| crystal | system | theory | remark | activation barrier from the separately adsorbed reactants [eV] |
|---|---|---|---|---|
| C₂H₂* + O* → CHC* + OH* on Rh(211) | - | optB88-vdW//rev-vdW-DF2 | the same calculation in rev-vdW-DF2 missed its lab check | 1.30 |
| RuO(OH)* + H* → RuO* + H₂O* on Ru(101̄1) | - | optB88-vdW//rev-vdW-DF2 | the same calculation in rev-vdW-DF2 missed its lab check; the saddle is only one stage's, and another may be higher; DFT didn't follow the whole path | 1.23 |
| H* + TaH(CH₃)₃Cl* → H₂* + Ta(CH₃)₃Cl* on Al-terminated Al₃Ta(110) | - | rev-vdW-DF2 | this method missed its lab check; the saddle is only one stage's, and another may be higher; DFT didn't follow the whole path | 0.84 |
| surface reaction between WCl₆* and SiH₃* giving WCl₅* and SiH₃Cl* on tungsten (110) | - | r2SCAN+rVV10//rev-vdW-DF2 | the same calculation in rev-vdW-DF2 missed its lab check; close to its periodic image, so may depend on the cell's size; only an estimate, as no saddle converged; further bonds break past the saddle | 0.33 |
| reaction PhEt* + O* → cyclo[C(CHCH3)CHCHCHCHCH]* + OH* on Mo(111) | PhEt: ethylbenzene | RPBE//rev-vdW-DF2 | - | 0.66 |
| the reaction Ir(EtCp)(chd)* + O* → Ir(cyclo[CH2CHCHCHCHCH])(EtCp)* + OH* on Ir(111) | chd: 1,3-cyclohexadiene | rev-vdW-DF2 | this method missed its lab check | 1.29 |
| MoO(OH)N* + H* → MoON* + H₂O* on the Mo/N-terminated β-Mo₂N(001) surface | - | optB88-vdW//rev-vdW-DF2 | the same calculation in rev-vdW-DF2 missed its lab check; the saddle is only one stage's, and another may be higher; DFT didn't follow the whole path | 1.82 |
| Al(CH₃)₂Cl* + TiF₄* ⟶ Al(CH₃)₂ClF* + TiF₃* step at the Al-terminated γ-TiAl (110) slab | - | optB88-vdW//rev-vdW-DF2 | the same calculation in rev-vdW-DF2 missed its lab check; a much lower path may exist | 1.57 |
| CH₃CH(CH₃)NC(CH₃)NC(CH₂)CH₂* + O* → CH₃CH(CH₂)NC(CH₃)NC(CH₂)CH₂* + OH* on Cu(111) | - | RPBE//rev-vdW-DF2 | - | 1.30 |
| elementary step SiI* + H* → HI* + Si* on TaSi₂(101̄2) with Si termination | - | rev-vdW-DF2 | this method missed its lab check; the saddle is mainly another motion than the bond's breaking | 1.82 |
| surface reaction RuF₅* + AlCl₂* ⟶ RuF₄* + AlCl₂F* on the Al-terminated RuAl(100) slab | - | optB88-vdW//rev-vdW-DF2 | the same calculation in rev-vdW-DF2 missed its lab check | 0.61 |
| Ti(NH)I₂ + H → Ti(NH)I + HI reaction with all species adsorbed on N/Ti-terminated TiN(100) | - | optB88-vdW//rev-vdW-DF2 | the same calculation in rev-vdW-DF2 missed its lab check; only an estimate, as no saddle converged; the top lies below the separated reactants or products | 2.09 |
| reaction Ni(Cp)* + O* → Ni* + cyclo[CH(O)CHCHCHCH]* on Ni(111) | - | rev-vdW-DF2 | this method missed its lab check; the path may rise further; only an estimate, as no saddle converged | 1.51 |
| formation of SiH₃SiH₂* and HI* from Si₂H₆* and I* on the silicon-terminated HfSi(210) surface (indexed with b < c < a) | - | r2SCAN+rVV10//rev-vdW-DF2 | the same calculation in rev-vdW-DF2 missed its lab check | 1.56 |
| reaction Co(acac)2* + H* → Co(acac)* + Hacac* on Co/Si-terminated CoSi(100) | Hacac: acetylacetone (enol), acac: acetylacetonate | r2SCAN+rVV10//rev-vdW-DF2 | the same calculation in rev-vdW-DF2 missed its lab check; DFT didn't follow the whole path; the slab's lower magnetic state isn't used | 1.66 |
| CH₃N(CH₂)CHCN(CH₃)CH₃* + O* → CH₃N(CH)CHCN(CH₃)CH₃* + OH* on Co(0001) | - | r2SCAN+rVV10//rev-vdW-DF2 | the same calculation in rev-vdW-DF2 missed its lab check; its magnetic state may differ from rev-vdW-DF2's | 1.19 |
| the reaction TiCpCl3* + Al(CH3)2* → TiCpCl2* + Al(CH3)2Cl* on Al-terminated Al3Ti(110) | - | r2SCAN+rVV10//rev-vdW-DF2 | the same calculation in rev-vdW-DF2 missed its lab check; may include the slab's own magnetism; a lower minimum lies just before the saddle; further bonds break past the saddle; the top lies below the separated reactants or products | -0.05 |
| ALD surface step Ni(CH₂CHCH₂)* + H* → Ni* + CH₃CHCH₂* on the Al/Ni-terminated NiAl(110) slab | - | RPBE//rev-vdW-DF2 | the saddle is only one stage's, and another may be higher; DFT didn't follow the whole path | 1.28 |
| surface reaction MoBr₄* + SiCl₃* ⟶ MoBr₃* + SiBrCl₃* on the Si-terminated Mo₃Si(110) slab | - | RPBE//rev-vdW-DF2 | - | 0.97 |
| reaction SiBr* + H* → HBr* + Si* on Si-terminated C54-TiSi2(111) | - | rev-vdW-DF2 | this method missed its lab check; only an estimate, as no saddle converged | 1.52 |
| surface reaction NbF₅* + SiCl₃* ⟶ NbF₄* + SiCl₃F* on the Si-terminated NbSi₂(101̄2) slab | - | optB88-vdW//rev-vdW-DF2 | the same calculation in rev-vdW-DF2 missed its lab check; further bonds break past the saddle | 0.43 |
| reaction of adsorbed MoI with adsorbed H to give adsorbed Mo and adsorbed HI on the Si-terminated (112) surface of tetragonal MoSi₂ | - | rev-vdW-DF2 | this method missed its lab check | 2.52 |
| the reaction Si2H6* + Br* → SiH3SiH2* + HBr* on Si-terminated ZrSi2(021) (axes c < a < b) | - | rev-vdW-DF2 | this method missed its lab check; a pose with a barely broken bond is lower; probably too high; only an estimate, as no saddle converged | 1.00 |